Simulation summary

compound, symmetry, case, functional, remark, result
rhombohedral TlTbTe₂, R3̄m, -, r2SCAN+rVV10, 4f levels left out, calculated VBM–CBM gap 0.76 eV
Pb2HgCrO6, P21/m, -, HSE06, -, calculated VBM–CBM gap 2.85 eV
monoclinic Pt₂CrO₆, P2₁/c, -, r2SCAN+U, -, magnetization M 0.22 μB per atom
cubic K₂CrO₄, Fd3̄m, -, r2SCAN+U, -, magnetization M 0.00 μB per atom
tetragonal KMnAs, P4/nmm, -, r²SCAN, -, calculated VBM–CBM gap 1.29 eV
rhombohedral Li₂OsVO₆, R3, -, r²SCAN, -, enthalpy of formation -1.97 eV/atom
orthorhombic NbNBr, Pmmn, -, r2SCAN+D3, -, crystal density 5.37 g/cm^3; energy above the convex hull of competing phases 37 meV atom⁻¹; density of states at the Fermi level 0.23 per eV per atom
orthorhombic InI₂, Pnna, -, r2SCAN+rVV10, -, calculated direct band gap 1.77 eV
orthorhombic Tl₇Fe₂F₁₁, Imm2, -, r2SCAN+U, -, enthalpy of formation -2.10 eV/atom
monoclinic LaBC₅, C2, -, r²SCAN, -, enthalpy of formation -0.27 eV/atom
rhombohedral Ni₃UO₆, R3̄, -, r2SCAN+rVV10, -, crystal density 7.52 g/cm^3; E_coh 5.76 eV/atom
hexagonal Sc₂VReC₄, P6̄m2, -, r²SCAN, -, enthalpy of formation -0.46 eV/atom
trigonal Ba₂Ca₂Mn₃O₉, P3, -, r²SCAN, -, crystal density 5.16 g/cm^3; energy above the convex hull of competing phases 46 meV atom⁻¹; E_coh 5.36 eV/atom
monoclinic ordered BiGa₀.₅Al₀.₅O₃, Cm, -, HSE06, -, calculated direct band gap 3.86 eV
hexagonal GdZnTl, P6₃/mmc, -, r²SCAN, -, mean atomic volume 23.2 A^3/atom
Ta2ZnGa2Al3, P-4m2, -, r²SCAN, -, crystal density 8.71 g/cm^3; E_coh 4.49 eV/atom; density of states at the Fermi level 0.23 per eV per atom
trigonal V₃CrAl₂C₂, P3m1, non-spin-polarized, r²SCAN, -, enthalpy of formation -0.46 eV/atom
TlBiSnS4, Pmma, -, r²SCAN, the crystal is unstable, −ΔE_rxn for O₂ uptake 4.30 eV per molecule
Mn3Co2Si3, P63/mcm, -, r²SCAN, -, magnetization M 1.29 μB per atom
orthorhombic RbAgThTe₃, Cmcm, -, PBE, -, mean atomic volume 37.0 A^3/atom
SrCrO4, P6222, -, "PBEsol, fully quasi-harmonic", -, "mean linear thermal expansion coefficient at 300 K (full QHA, PBEsol) 9.0 ×10⁻⁶ K⁻¹"
hexagonal Y(OH)₃, P6₃/m, -, HSE06, -, calculated direct band gap 5.59 eV
tetragonal Cs₂Ag₂TiTe₄, P4₂/mcm, -, PBE, -, crystal density 5.15 g/cm^3; E_coh 3.13 eV/atom
MgZrCu2, P4/mmm, no spin, r²SCAN, -, mean atomic volume 16.4 A^3/atom